Calculated properties

Mg-Zn-Sn compound Mg$_{3}$Zn$_{2}$Sn (P4/mmm, tetragonal)
functional: r2SCAN meta-GGA
remark: doubtful
density of states N(E) averaged over approximately E$_{F}$ ± 0.4 eV: 0.313 states/eV per atom

Ag$_{3}$SbO$_{4}$ (P$\bar{4}$3n, cubic)
functional: r2SCAN meta-GGA
density of states N(E) averaged over approximately E$_{F}$ ± 0.4 eV: 0.381 states/eV per atom

L12 Pt3In (Pm-3m)
functional: r2SCAN meta-GGA
density of states N(E) averaged over approximately E$_{F}$ ± 0.4 eV: 0.659 states/eV per atom
ω$_{max}$(Γ) of the simulation cell: 187.5 cm⁻¹

WGe$_{2}$ (tungsten germanide) (I4/mmm, tetragonal)
functional: MS-B86bl
density of states N(E) averaged over approximately E$_{F}$ ± 0.4 eV: 0.266 states/eV per atom

Zr2PtIrSi2 (Pmn21)
functional: r2SCAN meta-GGA
density of states N(E) averaged over approximately E$_{F}$ ± 0.4 eV: 0.461 states/eV per atom
G$_{Hill}$: 115.8 GPa
Young's modulus (Voigt–Reuss–Hill average): 292.8 GPa
Poisson's ratio (Voigt–Reuss–Hill average): 0.264
longitudinal sound velocity v$_{l}$ (polycrystalline): 5.812 km/s
polycrystalline transverse sound velocity: 3.290 km/s

CaIr$_{2}$Ge$_{2}$ (calcium iridium germanide) (Fmmm, orthorhombic)
functional: MS-PBEl
density of states N(E) averaged over approximately E$_{F}$ ± 0.4 eV: 0.289 states/eV per atom

Sr-Ag-Al-Ga compound SrAg$_{3}$AlGa (P6$_{3}$/mmc, hexagonal)
functional: r²SCAN+SOC
remark: doubtful
density of states N(E) averaged over approximately E$_{F}$ ± 0.4 eV: 0.408 states/eV per atom

Sc-Ni-Ru-Ir compound Sc$_{6}$NiRu$_{2}$Ir$_{3}$ (C2/m, monoclinic)
functional: r2SCAN meta-GGA
density of states N(E) averaged over approximately E$_{F}$ ± 0.4 eV: 0.327 states/eV per atom
ω$_{max}$(Γ) of the simulation cell: 294.8 cm⁻¹
mixing energy relative to Sc$_{2}$RuIr and Sc$_{2}$NiIr in the P4/mmm structure: -22.69 meV atom⁻¹

Zr-Sc-Ru-Pt compound Zr$_{5}$ScRu$_{2}$Pt$_{4}$ (I4mm, tetragonal)
functional: r2SCAN meta-GGA
density of states N(E) averaged over approximately E$_{F}$ ± 0.4 eV: 0.647 states/eV per atom
ω$_{max}$(Γ) of the simulation cell: 257.6 cm⁻¹
mixing energy relative to Sc$_{3}$RuPt$_{2}$ and Zr$_{3}$RuPt$_{2}$ in the P4/mmm structure: -2.029 meV atom⁻¹

Nb-Ni-Ru compound Nb$_{8}$Ni$_{3}$Ru (C2/m, monoclinic), -3% equibiaxial strain in (001), other strain components zero
functional: optB88-vdW
density of states N(E) averaged over approximately E$_{F}$ ± 0.4 eV: 0.938 states/eV per atom

Sr-Mg-Zn compound Sr$_{2}$MgZn (Cmmm, orthorhombic)
functional: MS-PBEl
density of states N(E) averaged over approximately E$_{F}$ ± 0.4 eV: 0.795 states/eV per atom

ZnGaSnBi3 (C2)
functional: r2SCAN meta-GGA
density of states N(E) averaged over approximately E$_{F}$ ± 0.4 eV: 0.150 states/eV per atom
ω$_{max}$(Γ) of the simulation cell: 178.8 cm⁻¹